DFT results

Q: What does DFT-LDA give for MnNi6Ga (space group P4/mmm, #123) ([001] axis strained uniaxially by -2.4%)?
A: The density of states within about 0.2 eV of the Fermi level is 1.251 states/eV per atom, the spin polarisation near the Fermi level is 11.22 % and the largest spin moment on one atom is 2.686 μB.

Task: estimate the DFT (PBEsol) result for Ti2RhAl3 (space group Cmmm, #65).
Answer: density of states within about 0.2 eV of the Fermi level 0.765 states/eV per atom

Q: What does MS2 give for hcp Ru (space group P63/mmc)?
A: The density of states within about 0.2 eV of the Fermi level is 0.781 states/eV per atom and the energy relative to the fcc structure is -113.1 meV/atom.

Q: What does LDA (VWN) give for Ta2Mn (space group I4/mmm, #139)?
A: The density of states within about 0.2 eV of the Fermi level is 0.410 states/eV per atom and the mean Fermi velocity is 5.946 10⁵ m/s.

Task: estimate the v2-sregTM result for Ba2Cu2AsSbF2 (space group P4mm, #99).
Answer: density of states within about 0.2 eV of the Fermi level 0.362 states/eV per atom

Task: estimate the LDA+SOC result for MnAg3 (space group Pm-3m) (on the lattice of MnPt3).
Answer: density of states within about 0.2 eV of the Fermi level 0.939 states/eV per atom, largest spin moment on one atom 3.739 μB and largest orbital moment on one atom, in size 0.009 μB

Task: estimate the DFT (r2SCAN) result for Zr3Ga5 (space group Pmmm, #47).
Answer: density of states within about 0.2 eV of the Fermi level 0.462 states/eV per atom

Q: What does hybrid DFT (HSE06) give for HfVAl2N2 (space group Amm2)?
A: The density of states within about 0.2 eV of the Fermi level is 0.420 states/eV per atom.

Q: What does DFT-LDA give for CaFe3O4 (space group Pm-3m, #221) (↑↑↓)?
A: The density of states within about 0.2 eV of the Fermi level is 1.266 states/eV per atom, the spin polarisation near the Fermi level is -9.52 %, the largest spin moment on one atom is 3.315 μB and the energy relative to the parallel start is 170.7 meV per Fe atom.

Task: estimate the r2SCAN+rVV10 result for ZrAg3 (space group Pm-3m, #221) (same cell size and shape as VAg3).
Answer: density of states within about 0.2 eV of the Fermi level 1.286 states/eV per atom and mean Fermi velocity 2.769 10⁵ m/s

Q: What does DFT (r2SCAN) give for MgScAg2 (space group P4/mmm, #123) (same cell size and shape as MgYAg2)?
A: The density of states within about 0.2 eV of the Fermi level is 0.586 states/eV per atom, the mean Fermi velocity is 5.627 10⁵ m/s, the shear modulus (Hill average) is 23.64 GPa, the Young's modulus (Hill average) is 60.06 GPa, the elastic constant C11 is 60.46 GPa and the elastic constant C12 is 34.08 GPa.

Q: What does EV93 give for EuAu (space group Cmcm) (+1.6% biaxial strain in the (001) plane)?
A: The density of states within about 0.2 eV of the Fermi level is 1.126 states/eV per atom, the mean Fermi velocity is 2.585 10⁵ m/s, the spin polarisation near the Fermi level is 59.75 % and the largest spin moment on one atom is 6.641 μB.

Task: estimate the vdW-DF-C09 result for LaFeSi2 (space group Cmcm, #63).
Answer: density of states within about 0.2 eV of the Fermi level 0.573 states/eV per atom

Q: What does rMS-RPBEl give for LaZnGa (space group Ima2, #46)?
A: The density of states within about 0.2 eV of the Fermi level is 0.459 states/eV per atom.

Q: What does HSE12 give for ordered Zr0.75Ti0.25As (space group P3m1, #156)?
A: The density of states within about 0.2 eV of the Fermi level is 0.254 states/eV per atom.

Q: What does hybrid DFT (HSE06) give for Y2MnIr4As3 (space group P-4m2, #115) (remark: not the ground state)?
A: The density of states within about 0.2 eV of the Fermi level is 0.329 states/eV per atom, the spin polarisation near the Fermi level is -27.11 % and the largest spin moment on one atom is 3.758 μB.